## KMgGaF6 (Imma, #74)
r²SCAN results
principal EFG component V_zz at the K site: -0.87 ×10²¹ V/m²
η of the EFG at K: 0.43
absolute value of the nuclear quadrupole coupling constant of potassium: 1.27 MHz
highest zero-field quadrupole resonance frequency of the K nuclei: 0.655 MHz
principal EFG component V_zz at the Mg site: -1.43 ×10²¹ V/m²
η of the EFG at Mg: 0.22

## Ti2Mn2RhIrSi2 (P-4m2, #115)
r²SCAN results
principal EFG component V_zz at the Ti site: 0.88 ×10²¹ V/m²
η of the EFG at Ti: 0.97
absolute value of the nuclear quadrupole coupling constant of titanium: 5.24 MHz
highest zero-field quadrupole resonance frequency of the Ti nuclei: 1.01 MHz
principal EFG component V_zz at the Rh site: 0.25 ×10²¹ V/m²
η of the EFG at Rh: 0.00

## La3Mg2Au3Al (Amm2, #38)
r²SCAN results
principal EFG component V_zz at the Mg site: 0.53 ×10²¹ V/m²
η of the EFG at Mg: 0.29
absolute value of the nuclear quadrupole coupling constant of magnesium: 2.53 MHz
highest zero-field quadrupole resonance frequency of the Mg nuclei: 0.748 MHz
principal EFG component V_zz at the Al site: 0.45 ×10²¹ V/m²
η of the EFG at Al: 0.48

## Cs2PdPu3O12 (R-3, #148)
r2SCAN+U results
principal EFG component V_zz at the Cs site: 1.93 ×10²¹ V/m²
η of the EFG at Cs: 0.00
absolute value of the nuclear quadrupole coupling constant of cesium: 0.160 MHz
highest zero-field quadrupole resonance frequency of the Cs nuclei: 0.034 MHz

## LaCo2GeB (I4mm, #107)
r²SCAN results
principal EFG component V_zz at the La site: -15.1 ×10²¹ V/m²
η of the EFG at La: 0.00
absolute value of the nuclear quadrupole coupling constant of lanthanum: 75.3 MHz
highest zero-field quadrupole resonance frequency of the La nuclei: 16.1 MHz
principal EFG component V_zz at the Co site: -1.37 ×10²¹ V/m²
η of the EFG at Co: 0.78

## InTi2F8 (Immm, #71)
r2SCAN+U results
principal EFG component V_zz at the In site: -1.84 ×10²¹ V/m²
η of the EFG at In: 0.26
absolute value of the nuclear quadrupole coupling constant of indium: 34.3 MHz
highest zero-field quadrupole resonance frequency of the In nuclei: 5.69 MHz
principal EFG component V_zz at the Ti site: 0.42 ×10²¹ V/m²
η of the EFG at Ti: 0.19

## RuTa2O7F (Cmmm, #65)
r²SCAN results
principal EFG component V_zz at the Ru site: 10.0 ×10²¹ V/m²
η of the EFG at Ru: 0.95
absolute value of the nuclear quadrupole coupling constant of ruthenium: 111 MHz
highest zero-field quadrupole resonance frequency of the Ru nuclei: 29.7 MHz
principal EFG component V_zz at the Ta site: -48.0 ×10²¹ V/m²
η of the EFG at Ta: 0.33

## CuFe2Cl6 (Cc, #9)
r2SCAN+U+rVV10 results
principal EFG component V_zz at the Cu site: -11.4 ×10²¹ V/m²
η of the EFG at Cu: 0.20
absolute value of the nuclear quadrupole coupling constant of copper: 60.4 MHz
highest zero-field quadrupole resonance frequency of the Cu nuclei: 30.4 MHz

## GdZnSn2 (P4/nmm, #129)
r²SCAN results
principal EFG component V_zz at the Gd site: 1.71 ×10²¹ V/m²
η of the EFG at Gd: 0.01
absolute value of the nuclear quadrupole coupling constant of gadolinium: 52.4 MHz
highest zero-field quadrupole resonance frequency of the Gd nuclei: 26.2 MHz
principal EFG component V_zz at the Zn site: -1.65 ×10²¹ V/m²
η of the EFG at Zn: 0.02

## Ti3Zn (Pm-3m)
r²SCAN results
principal EFG component V_zz at the Ti site: -0.77 ×10²¹ V/m²
η of the EFG at Ti: 0.00
absolute value of the nuclear quadrupole coupling constant of titanium: 4.59 MHz
highest zero-field quadrupole resonance frequency of the Ti nuclei: 0.984 MHz
principal EFG component V_zz at the Zn site: -0.24 ×10²¹ V/m²
η of the EFG at Zn: 0.00

## CoNi2ZnN (P4/mmm, #123)
r²SCAN results
principal EFG component V_zz at the N site: -0.92 ×10²¹ V/m²
η of the EFG at N: 0.00
absolute value of the nuclear quadrupole coupling constant of nitrogen: 0.454 MHz
highest zero-field quadrupole resonance frequency of the N nuclei: 0.340 MHz

## Chevrel-phase TlMo6Se8
r²SCAN results
principal EFG component V_zz at the Tl site: -14.4 ×10²¹ V/m²
η of the EFG at Tl: 0.00
principal EFG component V_zz at the Mo site: -2.38 ×10²¹ V/m²
η of the EFG at Mo: 0.57
absolute value of the nuclear quadrupole coupling constant of molybdenum: 1.27 MHz
highest zero-field quadrupole resonance frequency of the Mo nuclei: 0.360 MHz

## C12H14MgN4O10 (P-1, #2)
r2SCAN+rVV10 results
principal EFG component V_zz at the Mg site: -0.85 ×10²¹ V/m²
η of the EFG at Mg: 0.19
absolute value of the nuclear quadrupole coupling constant of magnesium: 4.10 MHz
highest zero-field quadrupole resonance frequency of the Mg nuclei: 1.22 MHz

## K3(CO3)F (R-3c)
r²SCAN results
principal EFG component V_zz at the K site: 1.90 ×10²¹ V/m²
η of the EFG at K: 1
absolute value of the nuclear quadrupole coupling constant of potassium: 2.77 MHz
highest zero-field quadrupole resonance frequency of the K nuclei: 1.60 MHz
principal EFG component V_zz at the C site: 3.08 ×10²¹ V/m²
η of the EFG at C: 0.00

## Ca5AlTi3NbSi5O25 (P-1)
r²SCAN results
principal EFG component V_zz at the Al site: -2.80 ×10²¹ V/m²
η of the EFG at Al: 0.34
absolute value of the nuclear quadrupole coupling constant of aluminum: 9.92 MHz
highest zero-field quadrupole resonance frequency of the Al nuclei: 2.91 MHz
principal EFG component V_zz at the Nb site: -23.2 ×10²¹ V/m²
η of the EFG at Nb: 0.21

## YNi3Zn9 (C2/m, #12)
r²SCAN results
principal EFG component V_zz at the Y site: 5.16 ×10²¹ V/m²
η of the EFG at Y: 0.49